Crystal & Case & Theory & Remark & Result \\
\hline
anatase polymorph of TiO2 with substitution of 1 Ti by Lu and 1 O by F in every 16 formula units & most stable configuration found, fully relaxed, Pm symmetry, ideal anatase axes, a ≤ b & DFT (PBEsol) & the same calculation in r2SCAN+rVV10 missed its lab check; functionals disagree on whether it's polar; the cell is polar, so this may be a frozen ferroelectric's response & soft-mode frequency along a 236 cm-1; soft-mode frequency along b 90 cm-1; soft-mode frequency along c 303 cm-1; soft-mode share of the ionic permittivity along a 0.60; soft-mode share of the ionic permittivity along b 0.18; soft-mode share of the ionic permittivity along c 0.34 \\
perovskite SrZrO3 with 1 Y for Zr and 1 Nb for Zr in 8 formula units & lowest arrangement found, stress-free, space group P-1, pseudocubic axes a ≤ b ≤ c & DFT (PBEsol) & the same calculation in r2SCAN+rVV10 missed its lab check & soft-mode frequency along a 66 cm-1; soft-mode frequency along b 78 cm-1; soft-mode frequency along c 146 cm-1; soft-mode share of the ionic permittivity along a 0.20; soft-mode share of the ionic permittivity along b 0.37; soft-mode share of the ionic permittivity along c 0.16 \\
(Pb + Ta)-doped rutile TiO2 (16-f.u. cell, Ti sites substituted with 1 Pb and 2 Ta) & most stable of the configurations tested, unstressed P1 structure, axes as in ideal rutile with a ≤ b & DFT (PBEsol) & the same calculation in r2SCAN+rVV10 missed its lab check; the rutile cell can't hold a distortion that may lower it; the cell is polar, so this may be a frozen ferroelectric's response; undoped rutile TiO2 comes out much too soft & soft-mode frequency along a 65 cm-1; soft-mode frequency along b 65 cm-1; soft-mode frequency along c 46 cm-1 \\
perovskite SrZrO3 with 1 Mg for Zr and 2 Ta for Zr in 8 formula units & lowest arrangement found, stress-free, space group P-1, pseudocubic axes a ≤ b ≤ c & r2SCAN+rVV10 & this method missed its lab check & soft-mode frequency along a 164 cm-1; soft-mode frequency along b 145 cm-1; soft-mode frequency along c 139 cm-1; soft-mode share of the ionic permittivity along a 0.13; soft-mode share of the ionic permittivity along b 0.16; soft-mode share of the ionic permittivity along c 0.15 \\
Zr-site-substituted SrZrO3 in the perovskite structure (6 Hf per 8 f.u.) & one special quasirandom structure relaxed to zero stress, space group P21/m, pseudocubic a ≤ b ≤ c & DFT-LDA & the same calculation in r2SCAN+rVV10 missed its lab check & soft-mode frequency along a 136 cm-1; soft-mode frequency along b 194 cm-1; soft-mode frequency along c 194 cm-1; soft-mode share of the ionic permittivity along a 0.19; soft-mode share of the ionic permittivity along b 0.15; soft-mode share of the ionic permittivity along c 0.22 \\